Compound; Space group; Case; Functional; Remark; Result; expt.
Cs2MgCoF6; P4/mmm; -; PBE+U; -; largest spin moment on one atom 2.780 μB; -
Ca₂TiMnO₆; P4/mmm; -; PW91; not the ground state; largest spin moment on one atom 2.556 μB; -
Mn2SiTeO7; Cm; -; WC; -; largest spin moment on one atom 3.598 μB; -
Li₂V₂O₃Te₃; R3; on the lattice of Li2Nb2O3Te3; DFT-PBEsol; doubtful; largest spin moment on one atom 1.702 μB; -
VNiCd; Amm2; -; DFT-PBE; -; largest spin moment on one atom 2.020 μB; -
α-FeSO₄; -; spins alternating (001) planes; revPBE; -; largest spin moment on one atom 3.635 μB; FeSO4 (CrVO4 type, Cmcm): ordered moment 4.1 μB (for Fe)
MnS; P6₃/mmc; -1.6% uniaxial strain along [11-20]; HSE03; -; largest spin moment on one atom 4.265 μB; unstrained MnS (α, Fm-3m): ordered moment 5 μB (for Mn, low temperature, neutron diffraction)
LiAuReCl₆; R3; -; DFT (LDA); -; largest spin moment on one atom 0.002 μB; -
Ni₂GeO₄; Fd3̄m; spins ferromagnetic; PBEsol+U; -; largest spin moment on one atom 1.681 μB; Ni2GeO4 (cubic, Fd-3m): ordered moment 2.2 μB (for Ni, 4.2 K)
Mn5B2Si; I4/mcm; -; DFT-PBE; -; largest spin moment on one atom 1.710 μB; -
TlFeZrF₇; Cmcm; -; DFT (r2SCAN); -; largest spin moment on one atom 3.730 μB; -
Ge₂V₂Te₅; P3̄m1; P-3m1 order with 43% unlike pairs; rVV10; -; "largest spin moment on one atom 2.121 μB; energy relative to the P-3m1 order with 29% unlike pairs -16.35 meV/atom"; -